First-principles data

tetragonal CuMnAs, ε_biax = -1.5% in the (001) plane; PBE; strain along the (001) plane normal 1.115 %
rutile iridium oxide, ε_biax = -1.5% in the (001) plane; PBEsol; strain along the (001) plane normal 0.975 %
defect chalcopyrite CdGa2Te4 (I-4), +1.2% biaxial strain in the (001) plane; PBEsol; strain along the (001) plane normal -1.289 %
TaGeSi (I4mm), +1.5% biaxial strain in the (001) plane; PBE; strain along the (001) plane normal -0.674 %